Compound, Space group, Case, Functional, Computed electronic band gap [eV]
trigonal NbGeC2, P3m1, +2% biaxial strain in the (0001) plane, DFT-LDA, 0.00
CrSnO2, P63/mmc, spins up-down-up-down, DFT-LDA, 0.00
trigonal Fe9Al2Si, P-3m1, -, DFT (PBEsol), 0.00
monoclinic Co2Pt3Pd2, C2/m, spins alternating (010) planes, DFT (PBEsol), 0.00
A15 Mo3Sn, Pm-3n, -, r2SCAN+rVV10, 0.00
monoclinic Ni3Al5, C2/m, +3% biaxial strain in the (001) plane, DFT (PBEsol), 0.00
tetragonal CaAg2SnS4, I-42m, -, DFT (r2SCAN), 1.44
tetragonal CuAlSiTe4, I-4, "-3% biaxial strain in the (001) plane, other dimensions held", M06-HF, 5.99